{"compound": "SiH3Cl* → SiH2Cl* + H* step on Si-terminated TaSi2(10-12) at a CH3 precoverage of 7.9 nm⁻²", "system": "surface cell area 1.53 nm²", "method": "optB88-vdW//rev-vdW-DF2", "remark": "the same calculation in rev-vdW-DF2 missed its lab check on clean surfaces' barriers; the surface itself rearranges; an adsorbed state may be short-lived; it may split as it lands; the layer has a lower arrangement that the search missed", "E_a from the adsorbed reactant [eV]": 0.09}
{"compound": "reaction Cu(P(CH3)3)(Cp)* → Cu(Cp)* + P(CH3)3* on Al-terminated θ-CuAl2(001) precovered with 15.9 Al per nm²", "system": "surface cell area 1.83 nm²", "method": "rev-vdW-DF2", "remark": "this method missed its lab check on clean surfaces' barriers; an adsorbed state may be short-lived", "E_a from the adsorbed reactant [eV]": 0.45}
{"compound": "Al(acac)(CH3)2(a) = Al(acac)(CH3)(a) + CH3(a) on Ni(111)", "system": "acac: acetylacetonate", "method": "RPBE//rev-vdW-DF2", "remark": "a pose with a barely broken bond is lower; DFT didn't follow the whole path; the reactant is unbound in this method, so this means little", "E_a from the adsorbed reactant [eV]": 0.28}
{"compound": "reaction Ru(C6H6)(chd)* → Ru(chd)* + C6H6* on Ru(10-15) precovered with 5.9 NH per nm²", "system": "1.69 nm² cell, chd: 1,3-cyclohexadiene", "method": "rev-vdW-DF2", "remark": "this method missed its lab check on clean surfaces' barriers; the layer rearranges into a higher form than its reference, and a lower one may exist; the search may have missed a lower arrangement of the layer", "E_a from the adsorbed reactant [eV]": 0.50, "E_a,app (from the gas-phase reactant) [eV]": -1.59}
{"compound": "the reaction Pt(CH3)2(CO)2* → Pt(CH3)2(CO)* + CO* on Pt(111)", "method": "optB88-vdW//rev-vdW-DF2", "remark": "the same calculation in rev-vdW-DF2 missed its lab check", "E_a from the adsorbed reactant [eV]": 0.11, "E_a,app (from the gas-phase reactant) [eV]": -2.63}
{"compound": "reaction Ir(MeCp)(chd)* → Ir(MeCp)* + chd* on Ir(211) precovered with 1.6 (MeCp) per nm²", "system": "1.82 nm² cell, chd: 1,3-cyclohexadiene", "method": "RPBE//rev-vdW-DF2", "remark": "an adsorbate's ring lies on the surface, and has nearly left its metal; the reactant is unbound in this method, so this means little", "E_a from the adsorbed reactant [eV]": 1.02}
{"compound": "F atom transfer from adsorbed AlClF2 to the Al-terminated Ni2Al3(10-11) surface, leaving AlClF*", "method": "optB88-vdW//rev-vdW-DF2", "remark": "the same calculation in rev-vdW-DF2 missed its lab check", "E_a from the adsorbed reactant [eV]": 0.55, "E_a,app (from the gas-phase reactant) [eV]": -2.14}
{"compound": "reaction Rh(EtCp)(cod)* → Rh(cyclo[CH2CH2CHCHCH2CHCHCH])(EtCp)* + H* on Rh(111) precovered with 5.7 CO per nm²", "system": "1.57 nm² cell, cod: 1,5-cyclooctadiene", "method": "rev-vdW-DF2", "remark": "this method missed its lab check on clean surfaces' barriers; the barrier may be too high, as the path starts above the reactants' lowest state", "E_a from the adsorbed reactant [eV]": 0.96, "ΔE_TS relative to the clean surface (gas-phase reference for both) [eV]": -0.72}